Simulation summary

reaction MoOCl3(g) + NH3(g) → Mo(s) + 1/2 N2(g) + 1/2 O2(g) + 3 HCl(g)
functional: ωB97M-V with measured sublimation enthalpies
remark: this method missed its lab check
reaction enthalpy at 298 K: 2.14 eV

the reaction Ru(EtCp)(dmpd)(g) + 2 CH3OH(g) → Ru(s) + 7 C2H4(g) + 2 CO(g), dmpd: 2,4-dimethylpentadienyl
functional: ωB97M-V with measured sublimation enthalpies
remark: this method missed its lab check
reaction enthalpy at 298 K: 4.14 eV

reaction RhH(CO)4(g) → Rh(s) + 4 CO(g) + 1/2 H2(g)
functional: ωB97M(2) with measured sublimation enthalpies
remark: the same calculation in ωB97M-V missed its lab check
reaction enthalpy at 298 K: 1.37 eV

reaction Ir(EtCp)(cod)(g) + 9/2 H2(g) → Ir(s) + 15/2 C2H4(g), cod: 1,5-cyclooctadiene
functional: ωB97M(2) with measured sublimation enthalpies
remark: the same calculation in ωB97M-V missed its lab check
reaction enthalpy at 298 K: 3.43 eV